{"formula": "Co2FeMn", "sg": "P4/mmm, No. 123", "xc": "PET-OMat-S (machine-learned potential)", "elastic constant C44 [GPa]": 115.4, "Poisson's ratio (Hill average)": 0.262}